rhombohedral Al4As2InP3 (R3m, no. 160) was studied in r²SCAN+D3(BJ), where its electron effective mass m* equals 0.34 mₑ.
Within DFT (LDA), monoclinic ordered SnS1.25Se0.75 (Pm, no. 6) (remark: doubtful) is found to have an electron effective mass m* of 0.36 mₑ.
Within DFT (r2SCAN), cubic lithium caesium sulphate (F-43m, no. 216) is found to have an electron effective mass m* of 0.60 mₑ.
Pb5S4Se (R-3m) was studied in r²SCAN+rVV10 (remark: doubtful), where its electron effective mass m* equals 0.16 mₑ.
orthorhombic AsPSiSr (I2_12_12_1, no. 24) was studied in r²SCAN+D3(BJ) (remark: doubtful), where its electron effective mass m* equals 0.49 mₑ.
Within PBEsol+U, rhombohedral CdMn2ZrO6 (cadmium manganese zirconium oxide) (R3, no. 146) is found to have an electron effective mass m* of 3.22 mₑ.
Within DFT-PBEsol, Ba2AuO2F (R-3m) (remark: doubtful: two programs disagree under PBEsol) is found to have an electron effective mass m* of 0.73 mₑ.
Within DFT (r2SCAN), monoclinic Rb2KTlBr4 (rubidium potassium thallium bromide) (P2/m, no. 10) is found to have an electron effective mass m* of 0.59 mₑ.
Within mBJ, rhombohedral CdILiSe (R3m, no. 160) is found to have an electron effective mass m* of 0.24 mₑ.
Within N12, Na2CdSiSe4 (I-42m) is found to have an electron effective mass m* of 0.20 mₑ.
Within AM05, In2GaAlN4 (I-4) is found to have an electron effective mass m* of 0.13 mₑ.
Within DFT-PBEsol, tetragonal Br4Cl2Rb2Ti (I4/mmm, no. 139) (remark: doubtful) is found to have an electron effective mass m* of 1.63 mₑ.
YScAs2O8 (I-4m2) was studied in mBJ, where its electron effective mass m* equals 0.92 mₑ.
BaSrCl4 (P4/nmm) (2 + 2 superlattice) was studied in DFT (r2SCAN) (remark: doubtful), where its electron effective mass m* equals 0.48 mₑ.
Cs3RbS2 (P-4m2) was studied in DFT (r2SCAN), where its electron effective mass m* equals 0.36 mₑ.
Li3AgBr4 (I-42m) was studied in DFT (LDA), where its electron effective mass m* equals 0.35 mₑ.
Within r²SCAN+D3(BJ), rhombohedral Se5Sn3Te (R3, no. 146) is found to have an electron effective mass m* of 0.30 mₑ.
Within rev-vdW-DF2, monoclinic AgZnGaS3 (silver zinc gallium sulfide) (Cm, no. 8) is found to have an electron effective mass m* of 0.14 mₑ.
Within HISS, trigonal Hg4Mg2Se5Te (P3m1, no. 156) is found to have an electron effective mass m* of 0.08 mₑ.
hexagonal BrCsF2 (P6_3/mmc, no. 194) was studied in DFT (r2SCAN), where its electron effective mass m* equals 1.26 mₑ.
Within DFT (r2SCAN), PbPtWO6 (P312) is found to have an electron effective mass m* of 0.95 mₑ.
Within DFT (r2SCAN), trigonal RbCdInBr6 (rubidium cadmium indium bromide) (P312, no. 149) is found to have an electron effective mass m* of 0.59 mₑ.
tetragonal Pb5SSe3Te (I4mm, no. 107) was studied in DFT (r2SCAN), where its electron effective mass m* equals 0.44 mₑ.
BeHgS2 (Pmn21) was studied in DFT-PBEsol, where its electron effective mass m* equals 0.21 mₑ.